Simulation summary

According to HSE06, Zn on Sr's site in SrZnAsF (P4/nmm) has an acceptor ionization energy (0/1-) of 0.93 eV, a (0/1-) thermodynamic transition level below the conduction band edge of 0.57 eV, a (1-/2-) thermodynamic transition level above the valence band edge of 1.15 eV and a (1-/2-) thermodynamic transition level below the conduction band edge of 0.35 eV. According to r2SCAN with HSE06 band edges, a vanadium monovacancy (v_V) in VCa2O4Cl (Pbcm) (Δμ at the growth limit of lowest defect ΔHf) (remark: further charges may be stable) has a formation energy with the Fermi level at midgap of 4.79 eV.